Boltzmann equation in PET-MAD, on a structure that the potential relaxed and DFT didn't predicts that In2 O6 Te1 (P312, #149) (temperature: 300) has a share of the lattice thermal conductivity that is tunnelling between modes at 300 K by the Boltzmann equation in a learned potential of 1.83 %, a share of the heat-carrying phonons' scattering that is by four-phonon collisions at 300 K by the Boltzmann equation in a learned potential of 3.8 %, a free path beyond which half of the heat is carried at 300 K by the Boltzmann equation in a learned potential of 50.7 nm, a lattice thermal conductivity along a at 300 K by the Boltzmann equation in a learned potential of 10.11 W/(m K), a lattice thermal conductivity along b at 300 K by the Boltzmann equation in a learned potential of 10.11 W/(m K) and a lattice thermal conductivity along c at 300 K by the Boltzmann equation in a learned potential of 8.86 W/(m K).
DFT-r2SCAN predicts that Cr3 Na5 O6 (R$\bar{3}$m, #166) has a largest atomic moment of 2.44 μB, a magnetisation of 0.00 T, a size of the spin polarisation at Fermi level of 0.00 % and a lead of parallel spins over the best other order of -16 meV per magnetic atom.
DFT-r2SCAN predicts that Ge1 Mg1 Mn1 (Pnma, #62) has a net moment of 0.00 μB/atom.
DFT-r2SCAN gives MoAlB MAB phase (Cmcm, #63) (spin-orbit: if heavy) a phonon-limited resistivity at 300 K along the best direction of 12.08 μΩ cm, a ratio of the highest to the lowest resistivity by direction of 6.47, a phonon-limited resistivity at 77 K by Ziman's formula in r2SCAN, with any correction for spin-orbit coupling of 1.80 μΩ cm, a rise of the phonon-limited resistivity with temperature at 300 K in r2SCAN, with any correction for spin-orbit coupling of 0.439 % per K, a Drude lifetime of the electrons at 300 K in r2SCAN, with any correction for spin-orbit coupling of 23.1 fs and a plasma energy in r2SCAN, with any correction for spin-orbit coupling of 3.14 eV.
DFT-r2SCAN gives C1 N2 Re3 W4 (P3m1, #156) a net moment of 0.00 μB/atom.
DFT-r2SCAN gives Se2 Ta1 (P$\bar{6}$m2, #187) a least plasma energy over polarisations of 0.48 eV, a ratio of the second-greatest to the greatest of the three principal plasma energies of 1, a share of sunlight that a flat surface absorbs of 69 %, a transmittance of daylight through a film 10 nm thick of 65 %, a plasmonic quality −ε1/ε2 at 633 nm of 0.00 and a reflectance at 633 nm of 24 %.
r²SCANh gives Au1 La1 O2 (R$\bar{3}$m, #166) a calculated band gap of 3.57 eV.
DFT-HSE06 predicts that MnIr2Se4 (Fd-3m) (temperature: 300) (remark: without scattering by spins) has a lattice thermal conductivity in its best direction at 300 K by the Boltzmann equation in HSE06 of 21.21 W/(m K), a mean lattice thermal conductivity with one isotope of each element at 300 K by the Boltzmann equation in HSE06 of 21.69 W/(m K), a lattice thermal conductivity along a at 300 K by the Boltzmann equation in HSE06 of 21.21 W/(m K), a lattice thermal conductivity along b at 300 K by the Boltzmann equation in HSE06 of 21.21 W/(m K) and a lattice thermal conductivity along c at 300 K by the Boltzmann equation in HSE06 of 21.21 W/(m K).
DFT-r2SCAN gives Al1 La3 O6 (Cmc2$_{1}$, #36) a density of 5.76 g/cm³, an energy above competing phases of 23 meV/atom and a cohesive energy of 6.87 eV/atom.
DFT-HSE06 gives Rb2TiTe5 (I4/mcm) a calculated band gap of 1.37 eV.
DFT-HSE06 gives In5 O18 Rh1 V2 Zn4 (C2/m, #12) a calculated band gap of 2.86 eV.
DFT-r2SCAN gives Pa2Fe3Co (R-3m) a shear modulus of 36 GPa and a Young's modulus of 98 GPa.
DFT-HSE06 gives Ga3 H2 N3 Na2 (R3m, #160) a calculated least direct gap of 2.61 eV, a density of 4.18 g/cm³ and an energy above competing phases of 45 meV/atom.
DFT-r2SCAN predicts that As1 Hf4 Si3 Te4 (Pmm2, #25) has a volume of 23.4 Å³/atom.
r²SCANh gives F11 La8 N7 (C2/m, #12) a calculated band gap of 3.20 eV.
r²SCAN+U gives O3 Si1 V1 (R$\bar{3}$, #148) a bulk modulus of 228 GPa.
DFT-r2SCAN gives Cs1 Ho2 Te3 (P6$_{3}$/mmc, #194) a bulk modulus of 38 GPa.
r²SCANh gives C2 N2 O2 Sr1 (R3c, #161) a calculated band gap of 5.28 eV.
DFT-r2SCAN predicts that Ag1 As5 Ga2 Ge2 (C2, #5) has a density of 5.45 g/cm³, an energy above competing phases of 50 meV/atom, a cohesive energy of 3.23 eV/atom and a states at Fermi level of 0.00 per eV per atom.
DFT-PBEsol gives the Al1 Mo3 Re4(211) surface (Im$\bar{3}$m, #229) a surface energy of 3.29 J/m2.
DFT-r2SCAN predicts that Al3 As4 Ga1 (P$\bar{4}$m2, #115) has a lattice thermal conductivity in its best direction at 300 K by the Boltzmann equation in r2SCAN of 51.77 W/(m K).
r²SCAN+rVV10 predicts that Dy2CdTe4 (Fd-3m) has a shear modulus of 14 GPa and a Young's modulus of 39 GPa.
DFT-r2SCAN gives NaCa2Nb3N6 (C2/m) a net moment of 0.00 μB/atom.
r²SCAN+rVV10 gives SbS2 (Fd-3m) a shear modulus of 19 GPa and a Young's modulus of 48 GPa.